Computed values

[r²SCAN+U] NiPt2O6 (space group P-31m, trigonal): O NQCC (absolute value) = 6.26 MHz, O NQR frequency ν_NQR (highest line) = 1.85 MHz